formula, space group, case, functional, energy to give off solid Ag [eV per Ag atom], mass of silver liberated in step 1 relative to initial sample mass [%]
AgPdHf4, "P4/mmm, no. 123", species: Ag, r²SCAN, 0.32, 11.6